AgCuHgGeSe4 (space group I-4) by BEEF-vdW => formation energy per atom -0.19 eV per atom
CsYCdI6 (space group P312) by r2SCAN meta-GGA => formation energy per atom -1.53 eV per atom
TaTiRu3Co3 (space group P4mm) by rSCAN => formation energy per atom -0.12 eV per atom
Sr2MgI6 (space group C2/m) by DFT-LDA (remark: doubtful: it includes the strain energy of another functional's geometry) => formation energy per atom -1.81 eV per atom
KMgRhCl6 (space group P312) by DFT (PBEsol) => formation energy per atom -1.42 eV per atom
CuSb2 (space group Pnnm) by SCAN+rVV10 => formation energy per atom 0.05 eV per atom
MnNi5 (space group Cmmm) by optB86b-vdW (remark: doubtful: it includes the strain energy of another functional's geometry) => formation energy per atom -0.06 eV per atom
Sc4Zn3CuSn4 (space group Imm2) by DFT-LDA (remark: doubtful: it includes the strain energy of another functional's geometry) => formation energy per atom -0.50 eV per atom
Si7C (space group Pmm2) by SevenNet-0 (machine-learned potential) => formation energy per atom 0.16 eV per atom
SrIn5 (space group P6/mmm) by HSE06 hybrid DFT (remark: doubtful: it includes the strain energy of another functional's geometry) => formation energy per atom -0.25 eV per atom
La4Pt2Cu3Ag3 (space group Fmm2) by WC (remark: doubtful: it includes the strain energy of another functional's geometry) => formation energy per atom -0.40 eV per atom
LiMgHgSb (space group F-43m) by r²SCAN+D3(BJ) (remark: doubtful: it includes the strain energy of another functional's geometry) => formation energy per atom -0.40 eV per atom
Sr2ZnPBi (space group P21/m) by r²SCAN+D3(BJ) (remark: doubtful: it includes the strain energy of another functional's geometry) => formation energy per atom -0.99 eV per atom
CdVAlO4 (space group Imma) by HSE06 hybrid DFT => formation energy per atom -2.44 eV per atom
In2GaBP4 (space group Pmm2) by r²SCAN+D4 => formation energy per atom -0.21 eV per atom
Cd4Zn2Al (space group I4/mmm) by vdW-DF-cx (remark: doubtful: it relaxed to a cell whose proportions differ from the given one's by over 8%) => formation energy per atom 0.18 eV per atom
AcAg2BS4 (space group I222) by HSE06 hybrid DFT (remark: doubtful) => formation energy per atom -1.00 eV per atom
Rh3Ir (space group Pm-3m) by PET-OMat-S (machine-learned potential) => formation energy per atom -0.01 eV per atom
SrRuRhP2 (space group I-4m2) by r²SCAN-L => formation energy per atom -0.99 eV per atom
ordered Si1.5Ge1.5N4 (space group R-3m) by r2SCAN meta-GGA => formation energy per atom -0.61 eV per atom
GaAl2N2As (space group P2_1) by DFT (PBEsol) => formation energy per atom -0.77 eV per atom
RbAuSeS2 (space group C2/c) by DFT (PBEsol) => formation energy per atom -0.46 eV per atom
ordered CdCu2S1.5Se1.5 (space group P3m1) by r2SCAN meta-GGA => formation energy per atom -0.33 eV per atom
PdAl2Se4 (space group P-42m) by LAK (remark: doubtful: it includes the strain energy of another functional's geometry) => formation energy per atom -0.63 eV per atom
ZrMo2SiC4 (space group P3m1) by PET-OMat-S (machine-learned potential) => formation energy per atom 0.09 eV per atom
In2PbICl5 (space group P1) by DFT-LDA (remark: doubtful: it includes the strain energy of another functional's geometry) => formation energy per atom -1.12 eV per atom
Ba2SrBr6 (space group P-62m) by LAK (remark: doubtful: it includes the strain energy of another functional's geometry) => formation energy per atom -2.66 eV per atom
NbWVC3 (space group Cm) by r2SCAN meta-GGA => formation energy per atom -0.20 eV per atom
Sr2AgAuNi2Si4 (space group C222) by rev-vdW-DF2 (remark: doubtful: it includes the strain energy of another functional's geometry) => formation energy per atom -0.43 eV per atom
InAl2AsP2 (space group P3m1) by PET-MAD-S 1.6 (machine-learned potential) => formation energy per atom -0.57 eV per atom
In2SeS (space group R3m) by PET-MAD-S 1.6+D3(BJ) (machine-learned potential) => formation energy per atom -0.71 eV per atom
KAlTe2 (space group I4/mcm) by r2SCAN meta-GGA => formation energy per atom -0.96 eV per atom